Computed values

TiSiSb, slab cut parallel to the (100) plane, about 9 Å thick (on the ordered crystal's own axes), with Zr for the outermost Ti by HSE06 → density of states N(E) averaged over approximately E_F ± 0.2 eV 0.506 states/eV per atom
Pd₃Cu [P6₃/mmc, hexagonal], (0001) slab, 4.4 Å film by LDA (remark: doubtful) → density of states N(E) averaged over approximately E_F ± 0.2 eV 1.448 states/eV per atom
kotulskite (PdTe) by vdW-DF3-opt1 → density of states N(E) averaged over approximately E_F ± 0.2 eV 0.485 states/eV per atom, mean Fermi speed 5.886 10⁵ m/s
Nb₂IrSi₂ [P4/mbm, tetragonal], (100) slab, 6.1 Å film by r2SCAN+SOC → density of states N(E) averaged over approximately E_F ± 0.2 eV 0.572 states/eV per atom
HfIrSn [F-43m, cubic], (110) slab, 4.5 Å film by optB88-vdW → density of states N(E) averaged over approximately E_F ± 0.2 eV 1.391 states/eV per atom
AuIn [P63/mmc], (10-10) surface, 3.7 Å film by LDA (remark: doubtful) → density of states N(E) averaged over approximately E_F ± 0.2 eV 0.465 states/eV per atom
GdCrO4 [I41/amd], (110) surface, 10.1 Å film by r2SCAN (remark: doubtful: the average over energy may be far from the value at the Fermi level itself, and can even change the other way) → density of states N(E) averaged over approximately E_F ± 0.2 eV 0.434 states/eV per atom
Sr₂IrZn [R3m, rhombohedral], (11-20) slab, 15.1 Å film by r2SCAN+SOC → density of states N(E) averaged over approximately E_F ± 0.2 eV 0.654 states/eV per atom
HfTaVC₂ [R3m, rhombohedral], (11-20) slab, 4.7 Å film by r2SCAN+D3(BJ)-ATM → density of states N(E) averaged over approximately E_F ± 0.2 eV 0.544 states/eV per atom
Y₃Ag₂Al [P-3m1, trigonal], (10-10) slab, 13.1 Å film by PBEsol → density of states N(E) averaged over approximately E_F ± 0.2 eV 0.889 states/eV per atom
Ni₆SiS₂ [I4mm, tetragonal] by HISS → density of states N(E) averaged over approximately E_F ± 0.2 eV 0.378 states/eV per atom
SrPdAl₃, slab cut parallel to the (100) plane, about 13 Å thick, with Ga for the outermost Al by r2SCAN (remark: doubtful) → density of states N(E) averaged over approximately E_F ± 0.2 eV 0.440 states/eV per atom
La3IrPt [C2/m], (100) surface, 14.2 Å film by optB88-vdW → density of states N(E) averaged over approximately E_F ± 0.2 eV 0.728 states/eV per atom
Ag₃Cu₂ [P4/nmm, tetragonal] by HSE06 → density of states N(E) averaged over approximately E_F ± 0.2 eV 0.253 states/eV per atom
Fe₅Co₄Pd [P4/m, tetragonal] by r2SCAN+rVV10 → density of states N(E) averaged over approximately E_F ± 0.2 eV 0.642 states/eV per atom, spin polarization ratio near the Fermi energy -59.12 %, largest local magnetic moment (spin contribution) 3.161 Bohr magnetons
Ba₂Au₅Ga, slab cut parallel to the (100) plane, about 10 Å thick (on the ordered crystal's own axes) by r2SCAN → density of states N(E) averaged over approximately E_F ± 0.2 eV 0.382 states/eV per atom
TaNbW2 [Fm-3m], (110) surface, 11.3 Å film by MS1 → density of states N(E) averaged over approximately E_F ± 0.2 eV 0.783 states/eV per atom
ScIrO₄ [P2₁/c, monoclinic], (010) slab, 7.6 Å film by optB86b-vdW → density of states N(E) averaged over approximately E_F ± 0.2 eV 0.527 states/eV per atom
CoPd3Ni3 [R3m], (11-20) surface, 6.5 Å film by r2SCAN → density of states N(E) averaged over approximately E_F ± 0.2 eV 0.830 states/eV per atom, spin polarization ratio near the Fermi energy -61.88 %, largest local magnetic moment (spin contribution) 2.149 Bohr magnetons
TiRhCu [I4mm, tetragonal], (110) slab, 8.9 Å film by PBEsol → density of states N(E) averaged over approximately E_F ± 0.2 eV 0.873 states/eV per atom
SrPd₄Si₂ [P4₂/mnm, tetragonal], (001) slab, 7.5 Å film by PBEsol → density of states N(E) averaged over approximately E_F ± 0.2 eV 0.472 states/eV per atom
HfSTe [P3m1], sheet, 3 layers by LDA → density of states N(E) averaged over approximately E_F ± 0.2 eV 0.215 states/eV per atom
SrAg₂Zn [R3m, rhombohedral], (11-20) slab, 6.8 Å film by rev-vdW-DF2 (remark: doubtful: the cells may differ in a second way, such as a distortion that only some of them made, so their differences needn't come from the stated change) → density of states N(E) averaged over approximately E_F ± 0.2 eV 0.504 states/eV per atom
InGa₄Bi [P6/mmm, hexagonal] by WC (remark: doubtful) → density of states N(E) averaged over approximately E_F ± 0.2 eV 0.338 states/eV per atom
CaMgY₂ [P4/mmm, tetragonal], (110) slab, 10.6 Å film by HSE12s → density of states N(E) averaged over approximately E_F ± 0.2 eV 0.942 states/eV per atom
Ca₄PdIn [C2/c, monoclinic], (001) slab, 5.6 Å film by SOGGA → density of states N(E) averaged over approximately E_F ± 0.2 eV 0.736 states/eV per atom
NbCo [Pnma, orthorhombic], (010) slab, 5.9 Å film by r2SCAN → density of states N(E) averaged over approximately E_F ± 0.2 eV 0.998 states/eV per atom
Ir3Cu4Al3 [P2/m], (100) surface, 11.3 Å film by r2SCAN → density of states N(E) averaged over approximately E_F ± 0.2 eV 0.431 states/eV per atom
IrAl₂ [P-62m, hexagonal] by HISS → density of states N(E) averaged over approximately E_F ± 0.2 eV 0.172 states/eV per atom
Ti₃MoC₃ [Cmcm, orthorhombic], (001) slab, 10.7 Å film by BEEF-vdW → density of states N(E) averaged over approximately E_F ± 0.2 eV 0.345 states/eV per atom
IrPt, slab cut parallel to the (001) plane, about 8 Å thick, with Co for the outermost Ir by LDA → density of states N(E) averaged over approximately E_F ± 0.2 eV 1.822 states/eV per atom, spin polarization ratio near the Fermi energy -29.93 %, largest local magnetic moment (spin contribution) 1.743 Bohr magnetons
inverse Heusler Fe₂CoGe, (110) slab, 4.0 Å film by r2SCAN (remark: doubtful) → density of states N(E) averaged over approximately E_F ± 0.2 eV 0.736 states/eV per atom, spin polarization ratio near the Fermi energy -28.58 %